Task: estimate the r2SCAN meta-GGA result for an NbOI2-type monolayer of NbOBr2 (at +4% strain along the metal-oxygen chain axis with the other axis held, relaxed from a polar start) (remark: not checked against measurements).
Answer: 2D stress along the metal-oxygen chain axis (positive if tensile) 2.83 N/m and 2D stress along the halogen-bridged axis (positive if tensile) 0.21 N/m

Q: What does r2SCAN meta-GGA give for an NbOI2-type monolayer of NbOI2 (at +2% biaxial strain, relaxed from a polar start) (remark: not checked against measurements)?
A: The 2D stress along the metal-oxygen chain axis (positive if tensile) is 1.51 N/m and the 2D stress along the halogen-bridged axis (positive if tensile) is 1.40 N/m.

Q: What does DFT (PBEsol) give for an NbOI2-type monolayer of NbOCl2 (at +2% strain along the halogen-bridged axis with the other axis held, relaxed from a polar start) (remark: not checked against measurements)?
A: The 2D stress along the metal-oxygen chain axis (positive if tensile) is 0.12 N/m and the 2D stress along the halogen-bridged axis (positive if tensile) is 1.30 N/m.